First-principles data

diffusion of the interstitial H along the coincidence interface of tetragonal MoSi2(110) with Si-terminated 3C-SiC(111), 4:9 surface unit cells, twist angle 0.1°, in-plane strain in SiC of -2% and -2.3%
functional: PBEsol
remark: the same calculation in r2SCAN missed its lab check; an idealized interface
segregation energy relative to the same defect in bulk MoSi2 (negative = favourable): -1.17 eV

diffusion of the interstitial O along the coincidence interface of tetragonal MoSi2(110) with N-terminated TiN(111), 4:9 surface unit cells, twist angle 0.1°, in-plane strain in TiN of 0.9% and 0.6%
functional: r2SCAN
remark: this method missed its lab check; an idealized interface
segregation energy relative to the same defect in bulk MoSi2 (negative = favourable): -3.59 eV